First-principles data

* β-Si3N4(0001) with NH2 at 6.0 × 10¹⁴ cm⁻² and NH at 6.0 × 10¹⁴ cm⁻², reaction N-Si(SiCl3)Cl2* + NH2 → N-Si(SiCl3)Cl(NH2)* + Cl (ligand's substitution by a radical; following N-H* + Si2Cl6 → N-Si(SiCl3)Cl2* + HCl; the grafted Si is bonded to one NH of the surface; SiCl3 = trichlorosilyl), cell area 1.50 nm²: r²SCAN+rVV10 (remark: not checked against measurements; a barrierless path may exist) activation barrier from the start of the path 0.41 eV, transition-state energy relative to the separated reactants 0.17 eV
* adsorbate-free Ru (0001) facet, surface Ru atom (bonded to 9 Ru, and to Hf of the adsorbate; 0.1 Å below the adsorbate-free surface's top heavy atom) beside intact adsorbed Hf(OiPr)4, surface concentration Γ = 0.63 nm⁻²: r²SCAN ΔSCF on r²SCAN+rVV10 geometries (remark: its lab check passed, but had no case like this) Ru 3d5/2 BE (vs. E_F, one-point calibration to experiment) 279.48 eV, Ru 3d5/2 CLS relative to the substrate component -0.52 eV, Ru 3d5/2 BE shift from the substrate line (initial-state part only) -0.57 eV, screening component of the substrate-referenced ruthenium 3d5/2 binding-energy shift 0.05 eV
* HfN (Fm-3m, #225), isolated 1.35 nm thick (100) slab, thickness of 6 atomic planes: DFT (r2SCAN) (remark: not checked against measurements) energy per atom relative to the bulk crystal at 0 K 0.173 eV atom⁻¹, energy relative to bulk, normalised to the nominal surface area (T = 0 K) 1.64 J m-2
* bixbyite In2O3 (Ia-3, #206), gold substitutional on indium, at the In site with 6 O neighbors (average distance 2.18 Å), spin moment 1 μB in the +1 charge state and 0 μB in the 0 charge state, with the 0 charge state in a metastable structure: HISS (remark: one charge is never the lowest (negative U)) generalised configuration coordinate offset ΔQ between the +1 and 0 charge states 2.99 amu^½ Å, largest atomic displacement between the +1 and 0 charge states 0.38 Å
* hydroxylated wurtzite ZnO(10-10), with 3.0 terminal OH, 3.0 bridging OH and 3.0 H2O per nm², reaction O-H* + BCl3 → O-BCl2* + HCl (first ligand exchange), 1.34 nm² cell: rev-vdW-DF2//r²SCAN+rVV10 (remark: r2SCAN+rVV10 missed its lab check on barriers; other bonds change too; the products lie above the transition state; the saddle covers only part of the step) activation barrier relative to the adsorbed state 0.47 eV, transition-state energy relative to the separated reactants -1.15 eV
* the reaction Ir(C2H4)2(Cp)* → Ir(C2H4)2* + (Cp)* on Ir(111) precovered with 1.2 (Cp) per nm², 1.61 nm² cell: harmonic transition-state theory on rev-vdW-DF2 (remark: this method missed its lab check on clean surfaces' barriers; any barrier to entering the layer is left out; DFT didn't follow the whole path; may be too fast, as any rise to the separated fragments isn't counted) log10 of the probability of reaction per impinging gas molecule at 300 °C, provided the layer does not block it -6.0
* clean amorphous InGaZnO4 surface, etch step *GaF + HF(g) → *GaF-F + H (on 1 O), where F is shared with In (HF splitting its H-F bond; once the site has reacted with 1 HF), at a site with one Ga that starts bonded to O at 1.87, O at 1.89, O at 1.90, O at 1.94 and F at 2.20 Å, 1.16 nm² cell: r²SCAN+rVV10 (remark: one patch of a glass that a learned potential made; the reference surface relaxed to a lower form; the saddle covers only a later part of the step) outward dipole moment of the cell at the TS relative to the unreacted surface -0.26 e Å
* Si (Fd-3m), Co on Si's site at the 90° Shockley partial, Burgers vector 1/6⟨112⟩, line along ⟨110⟩, glide plane (111), core structure: glide set, with the double-period reconstruction, one defect per 15.4 Å of line: dielectric-dependent r²SCAN hybrid on r²SCAN geometries (remark: the same calculation in r2SCAN missed its lab check) binding energy to the dislocation (positive = attractive) for a mid-gap Fermi level, charge state 0 at the core and -1 in the bulk 0.84 eV
* alpha-AlF3 (01-12), 6-fold coordinated site, ligand transfer F* + SOCl2 → Cl* + SOFCl, which hands Cl to a top Al atom (originally bonded to 6 F), 1.92 nm² supercell: ωB97M-V//r²SCAN+rVV10 (remark: r2SCAN+rVV10 missed its lab check on barriers; a lower path may exist; the saddle may be that of another motion) activation barrier relative to the adsorbed state 1.17 eV, transition-state energy relative to the separated reactants -0.44 eV, barrier for the reverse step, starting from the adsorbed products 0.42 eV, overall barrier height with desorption, max(E_j − E_i) for state j after state i 1.76 eV
* NbN (Fm-3m, #225), (110) equi-biaxial tensile straining with free Poisson relaxation perpendicular to the plane: DFT (r2SCAN) (remark: in r2SCAN the structure is unstable, or nearly so, even before it's strained) average in-plane true stress at 32% biaxial strain 57.3 GPa
* amorphous In-Ga oxide (In:Ga = 1:2), O atom (bonded to 3 Ga at 1.87 Å), defect-free, quenched sample 7: r²SCAN with semicore states (remark: such values missed their lab check; a learned potential made the glass) ¹⁷O C_Q 6.36 MHz
* amorphous In-Ga-Zn-O (In:Ga:Zn = 3:2:1), O atom (bonded to 1 In, 2 Ga and 1 Zn; 2.84 Å from the defect) at an O vacancy holding two H (charge 0; as two H on metals; the missing O was bonded to 1 In and 2 Ga; nearest metals Ga at 2.1 Å, In at 2.1 Å, Ga at 2.4 Å, Ga at 3.2 Å and In at 3.7 Å): DFT (r2SCAN) (remark: such values missed their lab check; a learned potential made the glass) ¹⁷O C_Q 2.16 MHz, electric field gradient asymmetry parameter 0.82
* sinoite (Si2N2O), phosphorus substitutional on silicon next to a fluorine substitutional on oxygen, charge -1, spin 1/2, about C1 symmetry, nucleus: Si with 1 O at 1.62 Å, 3 N at 1.71 to 1.74 Å and 1 P at 2.49 Å, 2.49 Å from the atom with the most spin: hybrid DFT (HSE06) (remark: this charge is never the stable one; the isotropic part lacks core polarization) isotropic hyperfine interaction with the ²⁹Si nucleus 5.30 MHz, axial spin-dipolar term b of the ²⁹Si A-tensor (A∥ = a_iso + 2b) -6.67 MHz
* 3C-SiC (F-43m), Au on Si's site, 3C polytype, charge 0, spin 3/2, about Td symmetry, nucleus: Si with 4 C at 1.85 to 1.89 Å, 3.12 Å from the atom with the most spin, mean of 12 alike: PBEsol on HSE06 geometries atomic spin population (Voronoi partitioning) 0.022 electrons
* scission of surface-bound SiH(CH3)3 into surface-bound SiH(CH3)2 and CH3 on Mo(110) predosed with O to 10.7 atoms/nm², supercell area of 1.12 nm²: rev-vdW-DF2 (remark: the layer has a lower arrangement that the search missed; a lower path, on which other bonds change too, may exist; further bonds break past the saddle) d_TS(C-Si), breaking bond 2.43 Å, magnitude of the imaginary frequency at the transition state in the rigid-slab approximation 103 cm^-1, net Bader charge on the adsorbate in the activated complex -0.09 e, ΔZPE‡ (forward) -0.07 eV
* Ge4Se3S (P-1, #2), magnesium substitutional on germanium, ordered alloy, 2i site coordinated by 1 S and 2 Se, average bond length 2.53 Å, elemental reservoirs: rev-vdW-DF2 with HSE06 band edges (remark: not checked against measurements) midgap formation energy -1.41 eV, most stable charge state with the Fermi level at midgap 0.00 e
* Al(CH3CH(CH2)CH3)Cp adsorbed on Al/Cu-terminated θ-CuAl2(101): rev-vdW-DF2 q_Bader(ads) 0.25 e, adsorbate-induced work function change, one adsorbate per 1.88 nm² -0.41 eV, highest harmonic vibrational frequency of the adsorbate 3134 cm^-1
* alpha-Al2O3 (R-3c, #167), lanthanum substitutional on aluminum next to a germanium substitutional on aluminum, charge +2, spin 1/2, about C1 symmetry, nucleus: O with 4 Al at 1.88 to 2.24 Å and 1 O at 2.09 Å, with the most spin: r²SCAN on HSE06 geometries C_Q(¹⁷O) -7.23 MHz, atomic spin population (Voronoi partitioning) 0.469 electrons
* baddeleyite-type HfO2, silicon substitutional on hafnium next to a niobium substitutional on hafnium, charge +1, atom: O with 1 Si at 1.70 Å and 3 Hf at 2.38 to 2.79 Å, 1.7 Å from the defect: HSE06 ΔSCF on r²SCAN geometries (remark: such values missed their lab check) O 1s XPS chemical shift vs. the equivalent site in the defect-free crystal 0.53 eV, O 1s core-level binding energy shift relative to the average over O sites in the perfect crystal 0.79 eV
* wurtzite AlN, vanadium substitutional on aluminum, charge +1, spin 1/2, about Cs symmetry, nucleus: Al with 4 N at 1.88 to 1.93 Å, 3.13 Å from the atom with the most spin, mean of 2 alike: hybrid DFT (HSE06) (remark: sensitive to the k-mesh; the isotropic part lacks core polarization) isotropic ²⁷Al HFCC 9.72 MHz, axial part b of the aluminum-27 hyperfine interaction (A∥ = A_iso + 2b) 1.17 MHz
* wz-Zn0.67Mg0.33O with a cation-site Be concentration of 4.17%, zero stress, single Zn30Mg16Be2O48 SQS, homogeneous polarization switching via the nonpolar h-BN-like phase: r²SCAN+rVV10 (remark: not checked against measurements) energy barrier for polarization reversal 60.9 meV per formula unit, energy of the switched state referenced to the as-built state, dopants staying on the same sites -1.1 meV per formula unit, c-axis spontaneous polarization, half the polarization change on switching 83.5 μC cm⁻²
* a-Ga-Zn-O (Ga:Zn = 5:1) containing an O_i defect, site stable as a peroxide ion at charge 0, where one O sits 1.89 Å from Ga and the other 1.93 Å and 1.96 Å from Ga atoms: hybrid DFT (HSE06) (remark: a learned potential made the glass; not checked against measurements, and a related check on crystals missed; the RPA puts such levels lower in energy; one site in one model) (2−/0) thermodynamic transition level below the conduction band edge 1.47 eV
* amorphous In-Ga-Zn-O (In:Ga:Zn = 1:3:6), O atom (neighbours Zn at 1.89 Å (which has 3 O), Zn at 1.99 Å (5 O), Zn at 2.00 Å (4 O), In at 2.23 Å (5 O)), defect-free quenched configuration #5, spectral broadening 1 eV, measured ZnO peak used as the energy calibration standard: LAK with a full core hole on r²SCAN geometries (remark: not checked against measurements; a learned potential made the glass) O K-edge absorption intensity at the top of peak 1 of 3 (as a cross section) 0.73 Mb, oxygen K-edge photoabsorption cross section at peak 2 of 3 0.91 Mb, O K-edge NEXAFS cross section at the 3rd of 3 maxima 0.80 Mb
* Co(CH2CHCH2)(CO)3 adsorbed on Si-terminated CoSi2(111) precovered with 2.7 N(CH3)2 per nm², 1.49 nm² cell: r²SCAN+rVV10//rev-vdW-DF2 (remark: the same calculation in rev-vdW-DF2 missed its lab check on clean surfaces) adsorption energy ΔE_ads (exothermic negative) -0.83 eV, change in E_ads with respect to the pristine surface (positive = less strongly bound) -0.20 eV